First-principles data

With r2SCAN, we obtain for trigonal Nb3GaCN [P-3m1] a mean net atomic charge of Nb from Bader analysis of 1.43 e, a mean net atomic charge of Ga from Bader analysis of -0.65 e, a mean net atomic charge of C from Bader analysis of -1.83 e and a mean net atomic charge of N from Bader analysis of -1.80 e.
With r2SCAN+U, we obtain for tetragonal Cs2RbVOF5 [I4mm] a mean net atomic charge of Cs from Bader analysis of 0.92 e, a mean net atomic charge of Rb from Bader analysis of 0.90 e, a mean net atomic charge of V from Bader analysis of 2.28 e, a mean net atomic charge of O from Bader analysis of -1.01 e and a mean net atomic charge of F from Bader analysis of -0.80 e.
Calculations on V6AuAl [Pm-3] with r2SCAN yield a mean net atomic charge of V from Bader analysis of 0.41 e, a mean net atomic charge of Au from Bader analysis of -2.04 e and a mean net atomic charge of Al from Bader analysis of -0.41 e.
With r2SCAN, we obtain for schreibersite (Fe2NiP) a mean net atomic charge of Fe from Bader analysis of 0.32 e, a mean net atomic charge of Ni from Bader analysis of 0.11 e and a mean net atomic charge of P from Bader analysis of -0.76 e.
Calculations on tetragonal intermetallic Ba2Mg3In4Al [P-4m2] with r2SCAN yield a mean net atomic charge of Ba from Bader analysis of 1.18 e, a mean net atomic charge of Mg from Bader analysis of 1.29 e, a mean net atomic charge of In from Bader analysis of -1.58 e and a mean net atomic charge of Al from Bader analysis of 0.06 e.
With r2SCAN+U, we obtain for monoclinic Ni6OF11 [Cm] a mean net atomic charge of Ni from Bader analysis of 1.51 e, a mean net atomic charge of O from Bader analysis of -0.78 e and a mean net atomic charge of F from Bader analysis of -0.75 e.
Calculations on Rb2Cu2PuSe4 [C2/m] with r2SCAN+rVV10 yield a mean net atomic charge of Rb from Bader analysis of 0.79 e, a mean net atomic charge of Cu from Bader analysis of 0.38 e, a mean net atomic charge of Pu from Bader analysis of 1.77 e and a mean net atomic charge of Se from Bader analysis of -1.03 e.
Calculations on tetragonal intermetallic Mg3Ag12In [P4/mmm] with r2SCAN yield a mean net atomic charge of Mg from Bader analysis of 1.57 e, a mean net atomic charge of Ag from Bader analysis of -0.43 e and a mean net atomic charge of In from Bader analysis of 0.42 e.
With r2SCAN+rVV10, we obtain for orthorhombic potassium sodium selenide KNaSe3 [Cmc21] a mean net atomic charge of K from Bader analysis of 0.79 e, a mean net atomic charge of Na from Bader analysis of 0.87 e and a mean net atomic charge of Se from Bader analysis of -0.55 e.
Calculations on trigonal strontium lanthanum palladium arsenide SrLaPd2As2 [P-3m1] with r2SCAN yield a mean net atomic charge of Sr from Bader analysis of 1.44 e, a mean net atomic charge of La from Bader analysis of 1.68 e, a mean net atomic charge of Pd from Bader analysis of -0.63 e and a mean net atomic charge of As from Bader analysis of -0.93 e.
With r2SCAN, we obtain for hexagonal ordered LaCuSn0.5Si0.5 [P-6m2] a mean net atomic charge of La from Bader analysis of 1.55 e, a mean net atomic charge of Cu from Bader analysis of -0.48 e, a mean net atomic charge of Sn from Bader analysis of -0.96 e and a mean net atomic charge of Si from Bader analysis of -1.18 e.
With r2SCAN, we obtain for cubic intermetallic Fe2HfSn [Fm-3m] a mean net atomic charge of Fe from Bader analysis of -0.47 e, a mean net atomic charge of Hf from Bader analysis of 1.25 e and a mean net atomic charge of Sn from Bader analysis of -0.30 e.
With r2SCAN+rVV10, we obtain for TaCu3Po4 [P-43m] a mean net atomic charge of Ta from Bader analysis of 1.25 e, a mean net atomic charge of Cu from Bader analysis of 0.03 e and a mean net atomic charge of Po from Bader analysis of -0.33 e.
With r2SCAN, we obtain for cubic strontium vanadium hydride Sr2VH6 [Fm-3m] a mean net atomic charge of Sr from Bader analysis of 1.49 e, a mean net atomic charge of V from Bader analysis of 1.10 e and a mean net atomic charge of H from Bader analysis of -0.68 e.
With r2SCAN, we obtain for tetragonal intermetallic Mg5Ga2Bi [I4/mcm] a mean net atomic charge of Mg from Bader analysis of 1.47 e, a mean net atomic charge of Ga from Bader analysis of -2.46 e and a mean net atomic charge of Bi from Bader analysis of -2.41 e.
With r2SCAN+rVV10, we obtain for monoclinic scandium telluride ScTe5 [Cm] a mean net atomic charge of Sc from Bader analysis of 1.62 e and a mean net atomic charge of Te from Bader analysis of -0.32 e.